Calculated properties

## YZnGa (Imm2), -2% uniaxial strain along [001]
DFT (PBEsol) results
lattice constant a: 4.372 Å
lattice constant b: 7.131 Å
lattice constant c: 7.349 Å
density: 6.494 g/cm³
mean distance to the nearest neighbour: 2.661 Å
shortest distance from Y to its first shell of neighbours: 2.992 Å

## CuGa₄Ir₃La₂ (P-4m2, No. 115), -2% biaxial strain parallel to (110)
r2SCAN meta-GGA results
lattice constant a: 4.289 Å
lattice constant c: 10.25 Å
density: 10.56 g/cm³
mean distance to the nearest neighbour: 2.641 Å
shortest distance from La to its first shell of neighbours: 3.183 Å
longest distance from La to its first shell of neighbours: 3.380 Å

## C14H18Br2At2N2 (P-1), +0.75% uniaxial strain along [100]
r2SCAN meta-GGA results
lattice constant a: 7.787 Å
lattice constant b: 8.391 Å
lattice constant c: 8.742 Å
density: 2.598 g/cm³
mean distance to the nearest neighbour: 1.298 Å
shortest distance from N to its first shell of neighbours: 1.351 Å

## CdMg₄O₆Zn (C2, No. 5)
HSE06 hybrid DFT results
lattice constant a: 5.312 Å
lattice constant b: 9.151 Å
lattice constant c: 5.292 Å
density: 5.093 g/cm³
mean distance to the nearest neighbour: 2.079 Å
β of the conventional cell: 109.9 °

## Ba2BiTaO6 (R-3), at 3 GPa
DFT (PBEsol) results
lattice constant a: 6.039 Å
lattice constant c: 14.45 Å
density: 8.302 g/cm³
mean distance to the nearest neighbour: 2.152 Å
shortest distance from Ba to its first shell of neighbours: 2.647 Å
longest distance from Ba to its first shell of neighbours: 2.647 Å

## Al₅As₂GaP₄ (Cm, No. 8), -1% biaxial strain parallel to (001)
r2SCAN meta-GGA results
lattice constant a: 14.38 Å
lattice constant b: 3.869 Å
lattice constant c: 9.392 Å
density: 3.159 g/cm³
mean distance to the nearest neighbour: 2.372 Å
shortest distance from P to its first shell of neighbours: 2.350 Å

## Mn2Pd3Al (P4mm), spins ferromagnetic
DFT (PBEsol) results
lattice constant a: 3.195 Å
lattice constant c: 8.414 Å
density: 8.817 g/cm³
mean distance to the nearest neighbour: 2.583 Å

## CoNiPdSi₆ (P3m1, No. 156)
r2SCAN meta-GGA results
lattice constant a: 3.826 Å
lattice constant c: 9.702 Å
density: 5.301 g/cm³
mean distance to the nearest neighbour: 2.308 Å

## FeSn₄ (P4/mcc, No. 124), +0.5% biaxial strain parallel to (001)
DFT (PBEsol) results
lattice constant a: 6.143 Å
lattice constant c: 5.859 Å
density: 7.972 g/cm³
mean distance to the nearest neighbour: 2.672 Å
shortest distance from Sn to its first shell of neighbours: 2.672 Å
longest distance from Sn to its first shell of neighbours: 2.672 Å

## La2CoSiGe (Cm), -2.4% uniaxial strain along [100]
r2SCAN meta-GGA results
lattice constant a: 10.90 Å
lattice constant b: 4.232 Å
lattice constant c: 10.95 Å
density: 6.442 g/cm³
mean distance to the nearest neighbour: 2.620 Å
shortest distance from Ge to its first shell of neighbours: 2.472 Å

## S₇Sn₃TeTi (P3m1, No. 156)
r2SCAN+rVV10 results
lattice constant a: 3.653 Å
lattice constant c: 24.14 Å
density: 4.498 g/cm³
mean distance to the nearest neighbour: 2.574 Å
shortest distance from Te to its first shell of neighbours: 2.894 Å
longest distance from Te to its first shell of neighbours: 2.894 Å

## InNi₂ (Pnma, No. 62), +0.5% axial strain in the [001] direction
r2SCAN meta-GGA results
lattice constant a: 5.304 Å
lattice constant b: 3.914 Å
lattice constant c: 7.835 Å
density: 9.483 g/cm³
mean distance to the nearest neighbour: 2.558 Å
shortest distance from In to its first shell of neighbours: 2.548 Å

## Hf₂Se₃TaTe₃ (P3m1, No. 156)
r2SCAN+rVV10 results
lattice constant a: 3.759 Å
lattice constant c: 19.67 Å
density: 7.985 g/cm³
mean distance to the nearest neighbour: 2.737 Å

## BiBr₃ (P2₁/c, No. 14), +1% axial strain in the [010] direction
rev-vdW-DF2 results
lattice constant a: 6.826 Å
lattice constant b: 12.52 Å
lattice constant c: 7.120 Å
density: 5.216 g/cm³
mean distance to the nearest neighbour: 2.893 Å
shortest distance from Bi to its first shell of neighbours: 2.891 Å

## Pd2NiSn (P4/mmm)
DFT (PBEsol) results
lattice constant a: 3.892 Å
lattice constant c: 3.878 Å
density: 11.03 g/cm³
mean distance to the nearest neighbour: 2.747 Å

## Al₄CdO₈Zn (F-43m, No. 216), pressure: 8 GPa
r2SCAN meta-GGA results
lattice constant a: 8.145 Å
density: 5.086 g/cm³
mean distance to the nearest neighbour: 1.914 Å
mean distance from the Cd site to its 4 nearest neighbours: 2.047 Å

## AgB₂F₈Pt (P-3m1, No. 164)
r2SCAN meta-GGA results
remark: doubtful
lattice constant a: 5.054 Å
lattice constant c: 7.708 Å
mean distance from the Pt site to its 6 nearest neighbours: 2.455 Å

## Ag4Co3IrTe8 (R-3m), -1% biaxial strain in the (0001) plane
r2SCAN meta-GGA results
lattice constant a: 7.650 Å
lattice constant c: 23.97 Å
density: 7.470 g/cm³
mean distance to the nearest neighbour: 2.588 Å
shortest distance from Ag to its first shell of neighbours: 2.667 Å
longest distance from Ag to its first shell of neighbours: 2.681 Å

## HfZr4C4N (I4/mmm)
r2SCAN meta-GGA results
lattice constant a: 3.302 Å
lattice constant c: 23.42 Å
density: 7.873 g/cm³
mean distance to the nearest neighbour: 2.305 Å

## Cu₄Fr₃Rb (Pmmm, No. 47), -1% biaxial strain parallel to (001)
r2SCAN meta-GGA results
lattice constant a: 4.267 Å
lattice constant b: 6.040 Å
lattice constant c: 12.24 Å
density: 5.308 g/cm³
mean distance to the nearest neighbour: 3.667 Å
longest distance from Cu to its first shell of neighbours: 4.404 Å

## C₃N₆Y₂ (R-3c, No. 167), +2.4% biaxial strain parallel to (0001)
HSE06 hybrid DFT results
lattice constant a: 6.613 Å
lattice constant c: 29.25 Å
density: 2.679 g/cm³
mean distance to the nearest neighbour: 1.428 Å
shortest distance from Y to its first shell of neighbours: 2.354 Å
longest distance from Y to its first shell of neighbours: 2.406 Å

## Zn5CdSiO8 (Immm)
r2SCAN meta-GGA results
lattice constant a: 5.962 Å
lattice constant b: 6.193 Å
lattice constant c: 8.604 Å
density: 6.224 g/cm³
mean distance to the nearest neighbour: 1.985 Å

## NiSc₃Zn₂ (P-3m1, No. 164), pressure: 12 GPa
r2SCAN meta-GGA results
lattice constant a: 4.462 Å
lattice constant c: 5.485 Å
density: 5.695 g/cm³
mean distance to the nearest neighbour: 2.712 Å
shortest distance from Zn to its first shell of neighbours: 2.714 Å
longest distance from Zn to its first shell of neighbours: 3.194 Å

## SnTe (Pnma, No. 62), +2.4% biaxial strain parallel to (100)
r2SCAN+rVV10 results
lattice constant a: 12.14 Å
lattice constant b: 4.532 Å
lattice constant c: 4.891 Å
density: 6.077 g/cm³
mean distance to the nearest neighbour: 2.953 Å
shortest distance from Te to its first shell of neighbours: 2.953 Å
experimental value: unstrained SnTe (Fm-3m): density = 6.45 g/cm³ (298 K)